a-In-Zn-O (cation ratio In:Zn = 1:3), O vacancy (charge +1; the missing O was bonded to 4 Zn; nearest metals Zn at 1.7 Å, Zn at 2.0 Å, Zn at 2.4 Å, Zn at 2.5 Å and Zn at 3.4 Å); DFT-HSE06 (remark: not checked against measurements; a learned potential made the glass); excess energy over the mean of the next higher and next lower charge states (positive means never the ground state): 0.34 eV
rearranged form of amorphous SiO2 with F, one impact of a neutral 5 eV F atom, incident along the normal, aimed at a point 0.1 Å from the highest Si atom, on a line that passes 0.89 Å from F 0.8 Å above the top and 0.10 Å from Si 0.4 Å below the top, slab at 0 K, depths below the host's highest atom, negative above it; r2SCAN molecular dynamics (remark: one trajectory, not a mean; a learned potential made the glass); potential energy gain after 71.3 fs: 3.59 eV; potential energy gain after 106.9 fs: 2.12 eV; potential energy gain after 145.9 fs: 2.23 eV; potential energy gain after 184.9 fs: 2.11 eV; potential energy gain after 223.9 fs: 1.64 eV
splitting of cyclo[CH(SiH2)CHCHCHCH] into cyclo[CH(SiH)CHCHCHCH] and atomic hydrogen on silicon-terminated MnP-type RhSi(011) (all species adsorbed, axes b < a < c); optB88-vdW//rev-vdW-DF2 (remark: the same calculation in rev-vdW-DF2 missed its lab check); E_TS − E_IS, with the adsorbed reactant as initial state: 0.54 eV
O vacancy occupied by a single H atom in amorphous In-Ga-Zn-O (In:Ga:Zn = 1:2:1); DD-PBE0 (remark: a learned potential made the glass; not checked against measurements; leaves out levels buried in the valence band; some of its traps are shallow in r2SCAN, and may ionise in a larger cell); σ_sites of the occupied KS defect level, charge -1: 0.42 eV
thermal ALD of NiAl on Al/Ni-terminated NiAl(110) from Ni(acac)2, then AlH(CH3)2, doses: 10 Pa for 2 s then 100 Pa for 10 s, with 5 s purges, acac: acetylacetonate; a mean-field microkinetic model on RPBE//rev-vdW-DF2 (worse than guessing on published processes) (remark: this model missed its lab check; the model has no sink for the precursor's carbon, so any that stays limits growth; saturation is unsure, as dense layers rebuild the surface; no growth of NiAl, with solid C favoured; that may be false, as this functional puts deposition too far uphill); net areal density of Al atoms added per cycle at 100 °C: 0.00 atoms/nm²; net areal density of Ni atoms added per cycle at 100 °C: 0.00 atoms/nm²; net areal density of Al atoms added per cycle at 200 °C: 0.00 atoms/nm²; net areal density of Ni atoms added per cycle at 200 °C: 0.00 atoms/nm²
perovskite SrTiO3 with 3 Ba for Sr in 4 formula units, lowest arrangement found, (001) film clamped to the lattice of SrVO3, space group P4mm, pseudocubic axes a ≤ b; DFT (LDA) (remark: not checked against measurements; functionals give different forms of the perovskite cell; for one orientation of the dopants; omits the quantum motion that keeps real SrTiO3 non-polar; includes local shifts around the defects); polar displacement parallel to a averaged over titanium sites: 0.000 Å; average polar shift of Ti in the b direction: 0.000 Å; average c-axis polar displacement of titanium atoms: 0.247 Å
cyclo[C(CHC)CCHCHCCH(O)]* on Ru(10-15); rev-vdW-DF2; nearest-neighbour C_ads–Ru_surf distance: 1.97 Å; nearest-neighbour O_ads–Ru_surf distance: 2.03 Å; longest carbon-carbon bond length in the adsorbate: 1.56 Å; intra-adsorbate C–O bond length: 1.43 Å
In-Ga-Zn oxide (amorphous, 4:2:3 metal atomic ratio), O atom (bonded to 2 In and 2 Zn; 2.51 Å from the defect) at interstitial H (charge +1; as a hydroxyl; nearest metals Ga at 2.4 Å, Zn at 2.5 Å, In at 2.5 Å, Zn at 2.7 Å and In at 2.7 Å); DFT-r2SCAN (remark: not checked against measurements; a learned potential made the glass; without the cell's charged background, about 0.2 eV higher per unit of positive charge; with the core hole its sign may differ); initial-state O 1s core-level binding energy shift relative to the O average in the defect-free film: 0.15 eV; initial-state O 1s core-level shift (CLS) from the same atom's binding energy in the pristine structure: 0.22 eV